Calculated properties

With DFT (r2SCAN), we obtain for an O atom (bonded to 3 Ga; 2.81 Å from the defect) at an O vacancy with one H 3.9 Å away (charge +1; as H on metal; the missing O was bonded to 3 Ga; the metals nearest to the vacant site are Ga at 1.8 Å, Ga at 2.1 Å, Ga at 2.4 Å, Ga at 2.9 Å and Ga at 3.2 Å) in amorphous Ga-Zn oxide (Ga:Zn = 5:1) (remark: not checked against measurements; a learned potential made the glass; without the cell's charged background, about 0.2 eV higher per unit of positive charge; with the core hole its sign may differ) an initial-state O 1s core-level shift (CLS) from the mean O binding energy in the defect-free film of 0.56 eV and an initial-state chemical shift of the O 1s XPS binding energy from the same atom's defect-free value of 0.02 eV.
Calculations on an O atom (bonded to 4 In; 2.81 Å from the defect) at an O vacancy holding one H (charge +1; as H on metal; the missing O was bonded to 3 In and 1 Zn; nearest metals In at 1.9 Å, In at 2.3 Å, In at 2.3 Å, Zn at 2.7 Å and In at 3.3 Å) in a-InZnO (In:Zn = 2:1) with DFT (r2SCAN) (remark: not checked against measurements; a learned potential made the glass; without the cell's charged background, about 0.2 eV higher per unit of positive charge; with the core hole its sign may differ) yield an initial-state O 1s core-level shift (CLS) from the mean O binding energy in the defect-free film of 0.02 eV and an initial-state chemical shift of the O 1s XPS binding energy from the same atom's defect-free value of 0.10 eV.
Calculations on an O atom (bonded to 3 In and 1 Ga; 2.46 Å from the defect) at an O vacancy (charge 0; the missing O was bonded to 2 In and 2 Ga; nearest metals Ga at 1.5 Å, Ga at 1.7 Å, In at 2.5 Å, In at 2.7 Å and In at 3.6 Å) in a-InGaO (In:Ga = 3:1) with DFT (r2SCAN) (remark: not checked against measurements; a learned potential made the glass; with the core hole its sign may differ) yield an initial-state O 1s core-level shift (CLS) from the mean O binding energy in the defect-free film of 0.32 eV and an initial-state chemical shift of the O 1s XPS binding energy from the same atom's defect-free value of -0.02 eV.
Calculations on an O atom (bonded to 3 In and 1 Ga; to 2 In and 1 Ga without the defect; 2.97 Å from the defect) at an O vacancy with one H 2.3 Å away (charge -1; as H on metal; the missing O was bonded to 3 In and 1 Ga; the metals nearest to the vacant site are Ga at 1.8 Å, In at 2.1 Å, In at 2.3 Å, In at 2.7 Å and Zn at 3.0 Å) in amorphous multicomponent oxide with In, Ga and Zn cations in a mole ratio of 3:1:2 with DFT (r2SCAN) (remark: not checked against measurements; a learned potential made the glass; the structure isn't a minimum in HSE06; it may ionize in a larger cell; metals trap two of the electrons, and in HSE06 such forms are almost never as stable as charge +1; without the cell's charged background, about 0.2 eV higher per unit of positive charge; with the core hole its sign may differ) yield an initial-state O 1s core-level shift (CLS) from the mean O binding energy in the defect-free film of 0.34 eV and an initial-state chemical shift of the O 1s XPS binding energy from the same atom's defect-free value of 0.37 eV.